Computed values

## Ga3AlP4 (P-43m), Gd on Al's site, an ordered alloy
DD-RSH-CAM results
Gd–P nearest-neighbour bond length for charge 0: 2.65 angstrom
gadolinium displacement from the lattice site in the 0 charge state: 0.04 angstrom